DFT results

Q: What does r2SCAN molecular dynamics give for the recoil ejection of CuO from the surface of clean Cu(111) + 1.5 O/nm² (recoil of 7.744 eV along the outward normal given to the entire CuO group with the ligands it shares with neighbours, 9 Cu–Cu and 2 O–Cu surface bonds, Cu 1.09 Å beneath the top atom, cell area 0.66 nm², 0 K, one trajectory)?
A: The potential energy gain after 129.76 fs is 5.67 eV and the potential energy gain after 176.45 fs is 6.58 eV.

Task: estimate the PBEsol + SOC + Landauer transport result for Mo impurity at the fcc Ir Σ9 (114)[11̄0] symmetric tilt GB (substitutional (Ir replaced), solute loading 3.19 atoms per nm²) (remark: the same calculation in r2SCAN missed its lab check on pure metals' clean boundaries; a lower structure may exist; may not be converged).
Answer: increase in resistance-area product over the clean boundary 0.146 fΩ m², specific resistance (resistance × area) 0.731 fΩ m², mean electron reflection probability 58.7 % and G/A (Landauer) 0.8041 ×10¹⁵ S/m²

Q: What does DD-r2SCAN give for the nitrogen–hafnium complex (N_O–Hf_Y) in cubic yttria (No. 206) (most stable configuration of each charge state) (remark: the supercell may bias an open shell's anisotropy; not checked against measurements)?
A: The P_min (q = +1, EF at VBM), lowest principal value of the elastic dipole tensor Pij (P > 0 for expansion) is -7.5 eV, the intermediate principal component of the defect elastic dipole in charge state +1, Fermi energy at the valence-band maximum, positive for a defect that expands the host is -4.3 eV and the P1 in the +1 charge state for EF = Ev (elastic dipole principal values ordered P1 ≥ P2 ≥ P3, positive for dilatation of the crystal) is -3.0 eV.

Task: estimate the HSE06 on r2SCAN geometries result for a Ga atom (bonded to 4 O at 1.81 to 1.89 Å) in amorphous Ga-Zn oxide (Ga:Zn = 1:5) (defect-free, quenched sample 6) (remark: such values missed their lab check; a learned potential made the glass; the sign means little, as η is near 1).
Answer: ⁷¹Ga quadrupolar coupling constant C_Q -12.5 MHz

Task: estimate the r2SCAN+rVV10 on rev-vdW-DF2 geometries result for an ordered monolayer of the carboxylic acid C13H26O2 (R-COOH → RCOO* + H*, R = dodecyl, H* on a surface anion) on bare m-ZrO₂(001) surface (remark: this kind of calculation missed its lab check; at one density or more, includes a rearrangement of the surface).
Answer: surface density that minimises the energy per molecule, of the two values 2.48 and 3.73 2.48 molecules/nm²

Q: What does TASK on r2SCAN+rVV10 geometries give for 2H-MoSe2 (P63/mmc) with Ge on 2.08% of the Se sites (6.7×10²⁰ cm⁻³) (bulk layered crystal, periodic array of neutral dopants, at the undoped r2SCAN+rVV10 lattice, no spin-orbit coupling) (remark: not checked against measurements)?
A: The calculated forbidden energy gap of the dopant-free host is 1.223 eV.

Task: estimate the PBEsol on HSE06 geometries result for the gallium–calcium complex (Ga_Al–Ca_Al) in wurtzite aluminum nitride (No. 186) (charge +1, spin 1, about C1 symmetry, nucleus: Ga with 4 N at 1.92 to 1.95 Å, part of the defect, 1.95 Å from the atom with the most spin) (remark: the isotropic part lacks core polarization).
Answer: A_iso(⁶⁹Ga) -31.5 MHz and dipolar hyperfine coupling T(⁶⁹Ga) (A∥ = A_iso + 2T) 1.96 MHz

Q: What does r2SCAN+rVV10//rev-vdW-DF2 give for the N(CH₃)₂ dissociation step Al(N(CH₃)₂)3* → Al(N(CH₃)₂)2* + N(CH₃)₂* on Al-terminated RuAl(100), Cl precoverage 5.0 nm⁻² (slab cell with a surface area of 1.61 nm²) (remark: the same calculation in rev-vdW-DF2 missed its lab check on clean surfaces' barriers; the layer rearranges into a higher form than its reference, and a lower one may exist; any barrier to entering the layer is left out)?
A: The apparent activation energy relative to the gas-phase reactant is -2.15 eV.

Task: estimate the DD-PBE0 on HSE06 geometries result for the vacancy–beryllium complex (V_O–Be_Ga) in β-gallium(III) oxide (No. 12) (defect charge 0, electron spin 1/2, Ga site with 4 bonds to O averaging 1.84 Å plus O site with 3 bonds to Ga averaging 1.91 Å, symmetry close to Cs) (remark: this charge is never the stable one).
Answer: total spin population on the Be atoms 0.04 electrons, total spin population on the Ga atoms 0.56 electrons and total spin population on the O atoms 0.40 electrons

Q: What does r2SCAN-D4//ωB97X-D3(BJ) give for the gas-phase dissociative electron attachment e⁻ + Co(acac)(C4H6) → Co(acac)⁻ + 1,3-C4H6 (acac: acetylacetonato, ligand: butadiene) (remark: not checked against measurements)?
A: The thermodynamic threshold (T = 0 K) is 1.83 eV.

Task: estimate the DD-PBE0 on HSE06 geometries result for the phosphorus–iron complex (P_N–Fe_Ga) in wurtzite gallium(III) nitride (charge +1, spin 2, about C3v symmetry, nucleus: Ga with 4 N at 1.92 to 1.98 Å, 2.91 Å from the atom with the most spin, mean of 3 alike) (remark: may be spin-contaminated).
Answer: nuclear quadrupole coupling constant (NQCC) of gallium-69 15.8 MHz and Voronoi spin population of the atom 0.004 electrons

Task: estimate the RPBE ΔSCF on r2SCAN+rVV10 geometries result for a surface Ni atom (bonded to H and 9 Ni; level with the adsorbate-free surface's top heavy atom; one of 2 alike) beside the adsorbed product of the step N2H4 → NHNH2* + H* (N2H4 dissociates at a bond to H) on uncovered (111) face of nickel (adsorbed at an areal density of 1.20/nm²) (remark: its calibration, in a metal, may not carry over; the product may have lower forms; about the mean of a spin-split line).
Answer: EB(Ni 2p3/2) (EF = 0, calibrated to one experimental line) 851.89 eV